Computed values

Crystal	Space group	System	Method	Remark	Substitution energy [eV]
Mg3Pt3Al2	P63/mcm	In substituting for Mg, 1 in 12	r²SCAN	-	0.29
tetragonal silver gallium disulfide	-	Ag-site Cr, 1 in 8	N12	doubtful: it includes the strain energy of another functional's geometry	1.30
Zr₂V₃Ir	R-3m	vanadium-site Ta, 1 in 12	LDA	doubtful: it includes the strain energy of another functional's geometry	0.23
Co₃Ni	P6₃/mmc	Ni-site W, 1 in 6	MS0	doubtful: it includes the strain energy of another functional's geometry	1.07
Sn₂GeSi₁₁	Cm	Sn-site In (site 1 of 2), 1 in 6	PBEsol	-	0.40
alpha-divanadium pentoxide	Pmmn	O-site P (1-fold site), 1 in 20	r2SCAN+rVV10	-	1.96
GeBiTe₃	P-1	Ge-site Ga, 1 in 6	LDA	doubtful: it includes the strain energy of another functional's geometry	-0.21
NiAs-type titanium(II) selenide	-	Ti-site Cd, 1 in 18	HSE06	-	2.95